1. trigonal Ti₂SiMoC₄ [P3m1, No. 156], nitrogen-on-carbon substitution (next to 1 Si and 3 Ti), substituted fraction x = 1/16: SG4 energy of substitution -2.8 eV
2. orthorhombic Ca₄PdN₂ [Cmcm, No. 63], strontium-on-calcium substitution (4-fold site), substituted fraction x = 1/16: r²SCAN energy of substitution 0.2 eV
3. hexagonal SrAuP [P6₃/mmc, No. 194], nickel-on-gold substitution, substituted fraction x = 1/8: GGA-PBEsol energy of substitution 0.1 eV
4. tetragonal Pd₅SnSi [P4/mmm, No. 123], aluminum-on-silicon substitution, substituted fraction x = 1/4: GGA-PBEsol energy of substitution 0.5 eV
5. Ga3AlP2Sb2 [C2], Se substituting for P, 1 in 8: r²SCAN+D3(BJ)+SOC (remark: doubtful: it includes the strain energy of another functional's geometry) energy of substitution 0.7 eV
6. Rb2KRhCl6 [P-3m1], Te substituting for Cl, 1 in 18: HSE energy of substitution 2.5 eV
7. rhombohedral SnSb₂Te₄ [R3̄m, No. 166], molybdenum-on-tin substitution, substituted fraction x = 1/4: SevenNet-l3i5 (machine-learned potential) (remark: doubtful: it includes the strain energy of another functional's geometry) energy of substitution 1.0 eV
8. CaRuPtSi2 [I-4m2], Al substituting for Si, 1 in 10: PET-OMat-S (machine-learned potential) energy of substitution 0.4 eV